Calculated properties

r2SCAN+SOC run on orthorhombic Mo3S8V [Cmcm] (remark: doubtful: it includes the strain energy of another functional's geometry) finished: heat of formation = -0.99 eV/atom
MACE-MPA-0 (machine-learned potential) run on orthorhombic Hf3Ti3V2 [Immm] finished: heat of formation = 0.14 eV/atom
rVV10 run on monoclinic C6H4BClF3PO2 [C2/c] finished: heat of formation = -0.77 eV/atom
MS-PBEl run on Sr2AgAuO4 [C2/m] finished: heat of formation = -1.49 eV/atom
r2SCAN+rVV10 run on Sc4GaC2Bi [P-6m2] finished: heat of formation = -0.77 eV/atom
MACE-MPA-0 (machine-learned potential) run on orthorhombic N2Ti [Pnnm] finished: heat of formation = -0.81 eV/atom
SOGGA run on tetragonal NbSbTiZr [I4/mmm] finished: heat of formation = -0.41 eV/atom
r2SCAN+D3(BJ) run on Ta2CSeTe [P3m1] finished: heat of formation = -0.75 eV/atom
hybrid DFT (HSE06) run on In5As2Sb3 [R-3m] (remark: doubtful: it includes the strain energy of another functional's geometry) finished: heat of formation = -0.04 eV/atom
hybrid DFT (HSE06) run on tetragonal Pb2Se5SnZn2 [I4mm] (remark: doubtful: it includes the strain energy of another functional's geometry) finished: heat of formation = -0.45 eV/atom
DFT (PBEsol) run on Ba3Ga4Si2 [C2/m] finished: heat of formation = -0.49 eV/atom
DFT-LDA run on trigonal Re3S6Se2V [P3m1] (remark: doubtful: it includes the strain energy of another functional's geometry) finished: heat of formation = -0.48 eV/atom
RPA@r2SCAN run on MgZrPdZn [F-43m] (remark: doubtful: it includes the strain energy of another functional's geometry) finished: heat of formation = -0.48 eV/atom
DFT (r2SCAN) run on tetragonal Cu2In [I4/mmm] finished: heat of formation = 0.03 eV/atom; vs measured: Cu2In (η, P63/mmc): formation enthalpy -24 kJ/mol
DFT (r2SCAN) run on La4N2O3 [C2/m] finished: heat of formation = -2.70 eV/atom
r2SCAN-L run on triclinic As2Mg2O7 [P-1] finished: heat of formation = -1.95 eV/atom
DFT-LDA run on rhombohedral CaCl6Cr [R-3] finished: heat of formation = -1.75 eV/atom
PET-MAD-S 1.6 (machine-learned potential) run on monoclinic AsBaPb [P21/m] finished: heat of formation = -0.77 eV/atom
hybrid DFT (HSE06) run on tetragonal Al4CoNi2Ta [P4/mmm] (remark: doubtful: it includes the strain energy of another functional's geometry) finished: heat of formation = -0.49 eV/atom
DFT (r2SCAN) run on LaFe12 [I4/mmm] finished: heat of formation = 0.08 eV/atom
HSE06+D3(BJ) run on hexagonal SnTe2 [P63mc] (remark: doubtful: it includes the strain energy of another functional's geometry) finished: heat of formation = -0.14 eV/atom
MACE-MPA-0+D3(BJ) (machine-learned potential) run on NpSeO5, sheet finished: heat of formation = -1.93 eV/atom
hybrid DFT (HSE06) run on cubic GeZr [F-43m] (remark: doubtful: it includes the strain energy of another functional's geometry) finished: heat of formation = 0.21 eV/atom
MACE-MPA-0 (machine-learned potential) run on rhombohedral AuPdSn6 [R-3] finished: heat of formation = -0.14 eV/atom